With PBEsol, we obtain for AsNi$_2$SbO$_6$ (R3m) (same cell size and shape as AsMn$_2$SbO$_6$) a largest single-site spin moment (m$_{max}$) of 1.365 μ_B.
With AM05+U, we obtain for ZnFeC$_2$O$_6$ (R$\bar{3}$) a largest single-site spin moment (m$_{max}$) of 3.796 μ_B.
Calculations on ScRuFe$_2$O$_6$ (R3) with PBEsol yield a largest single-site spin moment (m$_{max}$) of 3.510 μ_B.
With B3LYP, we obtain for MgMnOS (Cm) a largest single-site spin moment (m$_{max}$) of 4.348 μ_B.